First-principles data

Task: estimate the LDA result for tetragonal P42/nmc ZrO2 with B substituting 6.25% of the cation sites and charge-compensating vacancies on 1.56% of the O sites (zero stress, one Zr30B2O63 special quasirandom structure (SQS)) (remark: the same calculation in r2SCAN+rVV10 missed its lab check; the tetragonal cell is distorted, and is tetragonal only on average).
Answer: total energy difference with respect to the polar Pca2_1 polymorph -33.9 meV per formula unit

Task: estimate the PBEsol result for Gd,Ga-codoped m-ZrO2 (P21/c), 6.25% Gd and 6.25% Ga per cation site, compensating V_O on 3.12% of O sites (zero stress, one Zr28Gd2Ga2O62 special quasirandom structure (SQS)) (remark: not checked against measurements).
Answer: total energy difference with respect to the polar Pca2_1 polymorph -32.1 meV per formula unit

Q: What does HSE06 on r2SCAN+rVV10 geometries give for Gd+Ta co-substituted HfO2 with the tetragonal P42/nmc structure (cation-site fractions: 3.12% Gd, 3.12% Ta) (zero stress, one Hf30GdTaO64 special quasirandom structure (SQS)) (remark: the same calculation in r2SCAN+rVV10 missed its lab check)?
A: The total energy difference with respect to the polar Pca2_1 polymorph is 66.8 meV per formula unit.

Q: What does r2SCAN+rVV10 give for Y+Ta co-substituted HfO2 with the tetragonal P42/nmc structure (cation-site fractions: 6.25% Y, 6.25% Ta) (zero stress, one Hf28Y2Ta2O64 special quasirandom structure (SQS)) (remark: this method missed its lab check; the tetragonal cell is distorted, and is tetragonal only on average)?
A: The total energy difference with respect to the polar Pca2_1 polymorph is 56.8 meV per formula unit.

Task: estimate the r²SCAN result for monoclinic (P21/c) ZrO2 with Ni on 9.38% of the cation sites and compensating vacancies on 4.69% of the O sites (stress-free, one quasi-random Zr29Ni3O61 cell) (remark: not checked against measurements).
Answer: total energy difference with respect to the polar Pca2_1 polymorph -32.5 meV per formula unit

Q: What does r²SCAN give for P21/c-phase ZrO2 with 6.25% of the cation sites taken by Al and 3.12% of the anion sites taken by F (zero stress, one Zr30Al2O62F2 special quasirandom structure (SQS)) (remark: not checked against measurements)?
A: The total energy difference with respect to the polar Pca2_1 polymorph is -47.3 meV per formula unit.

Q: What does PBEsol give for antipolar orthorhombic Hf0.5Zr0.5O2 (space group Pbca) in which yttrium substitutes for 6.25% of the cations and fluorine for 3.12% of the anions (zero stress, one Hf15Zr15Y2O62F2 special quasirandom structure (SQS)) (remark: not checked against measurements)?
A: The total energy difference with respect to the polar Pca2_1 polymorph is -11.6 meV per formula unit.

Q: What does PBEsol give for non-polar orthorhombic (Pbcn) HfO2 with Ce on 12.5% of the cation sites, with the dopants filling adjacent cation planes in turn, normal to the polar phase's c axis (fully relaxed Hf28Ce4O64 supercell) (remark: not checked against measurements)?
A: The total energy difference with respect to the polar Pca2_1 polymorph is 61.0 meV per formula unit.

Task: estimate the r2SCAN+rVV10 result for tetragonal P42/nmc Hf0.5Zr0.5O2 with Nd substituting 12.5% of the cation sites and charge-compensating vacancies on 3.12% of the O sites (zero stress, one Hf14Zr14Nd4O62 special quasirandom structure (SQS)) (remark: this method missed its lab check).
Answer: total energy difference with respect to the polar Pca2_1 polymorph -19.2 meV per formula unit

Q: What does r2SCAN+rVV10 give for HfO2 (tetragonal, P42/nmc) with [Al] = 6.25% of cation sites, compensating [V_O] = 1.56% of O sites and the dopants filling consecutive cation planes normal to the FE-phase b axis one by one (fully relaxed Hf30Al2O63 supercell) (remark: this method missed its lab check)?
A: The total energy difference with respect to the polar Pca2_1 polymorph is 15.8 meV per formula unit.

Q: What does PBEsol give for the P21/c monoclinic phase of HfO2 with N dopants at 3.12% of anion sites and charge-neutralizing O vacancies at 1.56% of sites (fully relaxed Hf32O61N2 supercell) (remark: not checked against measurements)?
A: The total energy difference with respect to the polar Pca2_1 polymorph is -67.3 meV per formula unit.

Q: What does LDA give for Ti:ZrO2 in the antipolar Pbca phase, 9.38 cation% Ti (zero stress, one Zr29Ti3O64 special quasirandom structure (SQS)) (remark: not checked against measurements)?
A: The total energy difference with respect to the polar Pca2_1 polymorph is -9.8 meV per formula unit.

Q: What does LDA give for O-deficient, Bi-doped monoclinic HfO2 (P21/c), 6.25% of cation sites holding Bi and 1.56% of O sites empty for charge neutrality (zero stress, one Hf30Bi2O63 special quasirandom structure (SQS)) (remark: not checked against measurements)?
A: The total energy difference with respect to the polar Pca2_1 polymorph is -29.7 meV per formula unit.

Q: What does HSE06 on r2SCAN+rVV10 geometries give for Gd,Ge-codoped m-HfO2 (P21/c), 12.5% Gd and 6.25% Ge per cation site, compensating V_O on 3.12% of O sites (zero stress, one Hf26Gd4Ge2O62 special quasirandom structure (SQS)) (remark: not checked against measurements; a more distorted form of the stress-free monoclinic phase is lower)?
A: The total energy difference with respect to the polar Pca2_1 polymorph is -22.3 meV per formula unit.

Q: What does r²SCAN give for Al+Ta co-substituted HfO2 with the tetragonal P42/nmc structure (cation-site fractions: 3.12% Al, 3.12% Ta) (zero stress, one Hf30AlTaO64 special quasirandom structure (SQS)) (remark: the same calculation in r2SCAN+rVV10 missed its lab check; the tetragonal cell is distorted, and is tetragonal only on average)?
A: The total energy difference with respect to the polar Pca2_1 polymorph is 48.7 meV per formula unit.

Task: estimate the HSE06 on r2SCAN+rVV10 geometries result for tetragonal (P42/nmc) ZrO2 with Gd on 3.12% of the cation sites, Ga on 3.12% of the cation sites and compensating vacancies on 1.56% of the O sites (stress-free, one quasi-random Zr30GdGaO63 cell) (remark: the same calculation in r2SCAN+rVV10 missed its lab check).
Answer: total energy difference with respect to the polar Pca2_1 polymorph -2.3 meV per formula unit

Task: estimate the LDA result for 6.25 cat.% Gd + 3.12 cat.% Si co-doped tetragonal ZrO2 (P42/nmc) with compensating O vacancies on 1.56% of O sites (zero stress, one Zr29Gd2SiO63 special quasirandom structure (SQS)) (remark: the same calculation in r2SCAN+rVV10 missed its lab check).
Answer: total energy difference with respect to the polar Pca2_1 polymorph -51.5 meV per formula unit

Q: What does LDA give for monoclinic (P21/c) HfO2 with In on 6.25% of the cation sites and compensating vacancies on 1.56% of the O sites (stress-free, one quasi-random Hf30In2O63 cell) (remark: not checked against measurements)?
A: The total energy difference with respect to the polar Pca2_1 polymorph is -46.2 meV per formula unit.

Task: estimate the PBEsol result for the monoclinic P21/c phase of HfO2 with 12.5% of its cations replaced by Si plane by plane in adjacent cation planes normal to a of the polar phase (fully relaxed Hf28Si4O64 supercell) (remark: not checked against measurements).
Answer: total energy difference with respect to the polar Pca2_1 polymorph -29.0 meV per formula unit

Task: estimate the LDA result for tetragonal (P42/nmc) HfO2 with Mo on 6.25% of the cation sites and compensating vacancies on 3.12% of the cation sites (stress-free, one quasi-random Hf29Mo2O64 cell) (remark: the same calculation in r2SCAN+rVV10 missed its lab check; the tetragonal cell is distorted, and is tetragonal only on average).
Answer: total energy difference with respect to the polar Pca2_1 polymorph 28.6 meV per formula unit

Q: What does r²SCAN give for ZrO2 in the tetragonal P42/nmc structure with Ga replacing 12.5% of the cations and F replacing 6.25% of the anions (zero stress, one Zr28Ga4O60F4 special quasirandom structure (SQS)) (remark: the same calculation in r2SCAN+rVV10 missed its lab check)?
A: The total energy difference with respect to the polar Pca2_1 polymorph is -8.9 meV per formula unit.

Q: What does r²SCAN give for oxygen-deficient m-ZrO2, S.G. P21/c, 6.25% of the oxygen sublattice vacant without charge compensation (fully relaxed Zr32O60 supercell) (remark: not checked against measurements)?
A: The total energy difference with respect to the polar Pca2_1 polymorph is -39.1 meV per formula unit.

Q: What does HSE06 on r2SCAN+rVV10 geometries give for Hf0.5Zr0.5O2 in the tetragonal P42/nmc structure with Al replacing 3.12% of the cations and F replacing 1.56% of the anions (zero stress, one Zr16Hf15AlO63F special quasirandom structure (SQS)) (remark: the same calculation in r2SCAN+rVV10 missed its lab check)?
A: The total energy difference with respect to the polar Pca2_1 polymorph is 40.1 meV per formula unit.

Q: What does HSE06 on r2SCAN+rVV10 geometries give for 3.12 cat.% La + 3.12 cat.% Gd co-doped tetragonal ZrO2 (P42/nmc) with compensating O vacancies on 1.56% of O sites (zero stress, one Zr30LaGdO63 special quasirandom structure (SQS)) (remark: the same calculation in r2SCAN+rVV10 missed its lab check)?
A: The total energy difference with respect to the polar Pca2_1 polymorph is 3.3 meV per formula unit.

Task: estimate the r2SCAN+rVV10 result for tetragonal (P42/nmc) HfO2 doped with 75 at.% Zr (cation basis) (zero stress, one Zr24Hf8O64 special quasirandom structure (SQS)) (remark: this method missed its lab check).
Answer: total energy difference with respect to the polar Pca2_1 polymorph 40.2 meV per formula unit

Q: What does r2SCAN+rVV10 give for P21/c-phase HfO2 with 12.5% of the cation sites taken by La and 6.25% of the anion sites taken by F (zero stress, one Hf28La4O60F4 special quasirandom structure (SQS)) (remark: not checked against measurements)?
A: The total energy difference with respect to the polar Pca2_1 polymorph is -18.0 meV per formula unit.

Task: estimate the r2SCAN+rVV10 result for tetragonal P42/nmc Hf0.5Zr0.5O2 with Sm substituting 18.8% of the cation sites and charge-compensating vacancies on 4.69% of the O sites (zero stress, one Hf13Zr13Sm6O61 special quasirandom structure (SQS)) (remark: this method missed its lab check; the polar phase is strongly distorted; a more distorted form of the stress-free polar phase is lower; the tetragonal cell is distorted, and is tetragonal only on average; nearer to cubic than to tetragonal).
Answer: total energy difference with respect to the polar Pca2_1 polymorph -94.0 meV per formula unit

Task: estimate the r²SCAN result for tetragonal P42/nmc Hf0.5Zr0.5O2 with Ga substituting 12.5% of the cation sites and charge-compensating vacancies on 3.12% of the O sites (zero stress, one Hf14Zr14Ga4O62 special quasirandom structure (SQS)) (remark: the same calculation in r2SCAN+rVV10 missed its lab check; the tetragonal cell is distorted, and is tetragonal only on average).
Answer: total energy difference with respect to the polar Pca2_1 polymorph -28.5 meV per formula unit

Task: estimate the HSE06 on r2SCAN+rVV10 geometries result for monoclinic (P21/c) Hf0.5Zr0.5O2 with Yb on 12.5% of the cation sites and compensating vacancies on 3.12% of the O sites (stress-free, one quasi-random Hf14Zr14Yb4O62 cell) (remark: not checked against measurements).
Answer: total energy difference with respect to the polar Pca2_1 polymorph -45.4 meV per formula unit

Task: estimate the HSE06 on r2SCAN+rVV10 geometries result for Gd,Ti-codoped m-Hf0.5Zr0.5O2 (P21/c), 6.25% Gd and 3.12% Ti per cation site, compensating V_O on 1.56% of O sites (zero stress, one Zr15Hf14Gd2TiO63 special quasirandom structure (SQS)) (remark: not checked against measurements).
Answer: total energy difference with respect to the polar Pca2_1 polymorph -58.1 meV per formula unit

Task: estimate the PBEsol result for O-deficient, Be-doped monoclinic Hf0.5Zr0.5O2 (P21/c), 3.12% of cation sites holding Be and 1.56% of O sites empty for charge neutrality (zero stress, one Zr16Hf15BeO63 special quasirandom structure (SQS)) (remark: not checked against measurements).
Answer: total energy difference with respect to the polar Pca2_1 polymorph -56.1 meV per formula unit

Task: estimate the HSE06 on r2SCAN+rVV10 geometries result for tetragonal P42/nmc HfO2 with Ca substituting 9.38% of the cation sites and charge-compensating vacancies on 4.69% of the O sites (zero stress, one Hf29Ca3O61 special quasirandom structure (SQS)) (remark: the same calculation in r2SCAN+rVV10 missed its lab check; the polar phase is strongly distorted; a more distorted form of the stress-free polar phase is lower; the tetragonal cell is distorted, and is tetragonal only on average; nearer to cubic than to tetragonal).
Answer: total energy difference with respect to the polar Pca2_1 polymorph -51.5 meV per formula unit